Formula; Space group; System; Method; Remark; Result
diamond cubic Si; Fd-3m; Au-Fe pair (Au_Si–Fe_i), in its lowest form at each charge; DD-r2SCAN; the spin is unsure; "V_rel (q = 0) 7.2 Å^3; (dE_f/dε_∥)_min over orientations, (001) biaxial strain, tension positive, q = 0 -168 meV/%; upper bound over defect orientations of the formation energy change per unit tensile biaxial strain in the (001) plane, defect charge 0 0 meV/%; strain derivative of the defect formation energy for uniaxial stress along [110] (tensile strain positive), charge state 0, minimum over defect orientations -87 meV/%; rate of change of the formation energy with uniaxial-stress tensile strain along [110], q = 0, highest value over orientations 20 meV/%"
hafnon (HfSiO4); -; La-Ti pair (La_Hf–Ti_Hf), charge +1, spin 1, about C1 symmetry, nucleus: Ti with 7 O at 1.91 to 2.10 Å, part of the defect, 3.03 Å from the atom with the most spin; HSE06; -; "∫(ρ↑ − ρ↓) dV over the atom's Voronoi cell -0.005 electrons; N_d↑ − N_d↓ in the atom's PAW sphere -0.004 electrons"
WSSe bilayer on the AbA BcB-to-AbA CaC sliding path, upper layer Se-W-S and lower layer S-W-Se (bottom to top); -; at +2% biaxial strain, sites lettered from the bottom, anions in capitals; LDA; not checked against measurements; "line energy of a shear domain wall in the Frenkel-Kontorova model 0.995 eV/nm; Frenkel-Kontorova tensile soliton energy 1.568 eV/nm; tensile soliton width (Frenkel-Kontorova model) 5.95 nm"
atomic H adsorbed on Co/Si-terminated CoSi(100) precovered with 3.2 Me-amd per nm²; -; 1.56 nm² cell, Me-amd: N,N'-dimethylacetamidinate; RPBE//rev-vdW-DF2; "the same calculation in rev-vdW-DF2 missed its lab check on clean surfaces; the layer rearranges into a lower form than its reference; the clean surface's cell may differ in width"; shift in adsorption energy vs. the clean surface (positive if weaker) -0.06 eV
F diffusion in the Rh bulk; -; -; r2SCAN+rVV10; the same calculation in r2SCAN missed its lab check; diffusion activation energy Q, including any defect formation 2.50 eV
P21/c monoclinic phase of ZrO2 with In dopants at 6.25% of cation sites and charge-neutralizing O vacancies at 1.56% of sites; -; clamped to the polar phase's (001) plane at 0% biaxial strain, in its own lowest orientation, one quasi-random Zr30In2O63 cell; HSE06 on r2SCAN+rVV10 geometries; not checked against measurements; "highest occupied energy level vs. that of the ferroelectric Pca2_1 film, aligned on the anions -0.09 eV; CBO with respect to the polar Pca21 film, aligned at the anions -0.13 eV"
OsAl; Pm-3m; isolated 1.95 nm thick (100) slab, 13 atomic layers, both faces Al-terminated, 300 K, current along [010]; RPBE on rescaled r2SCAN geometries; not checked against measurements; "G_ball/W 25.7 G₀/nm; ballistic conductance normalised to cross-sectional area 1.01 ×10¹⁵ S/m²; (G_bal/A)/(G_bal/A)_bulk 0.820; conductivity relative to bulk at the same constant relaxation time 0.730"
hexagonal GaN; -; Fe-Sn pair (Fe_Ga–Sn_Ga), charge 0, spin 2, about Cs symmetry, nucleus: N with 2 Ga at 1.92 Å, 1 Sn at 2.00 Å and 1 Fe at 2.10 Å, 2.1 Å from the atom with the most spin; r2SCAN on HSE06 geometries; in a test radical the isotropic part was over 25% off the all-electron value; "isotropic part of the nitrogen-14 hyperfine tensor 5.38 MHz; nitrogen-14 anisotropic hyperfine parameter (A∥ − a)/2 0.66 MHz"